formula & case & functional & Bader atomic charge of Ni [e] & total Bader charge of the ligands [e] & displacement of the Ni atom toward the vacuum [Å] & bond length from the Ni atom to its nearest bonded surface atom [Å] & CN of Ni to the surface (remaining bonds, excluding ligands) \\
\hline
NiCl₂(101̄4) surface & top Ni atom (originally bonded to 5 Cl) carrying 1 THF, surface unit cell of 1.44 nm² & r2SCAN+rVV10 & 1.17 & 0.07 & 0.22 & 2.35 & 5 \\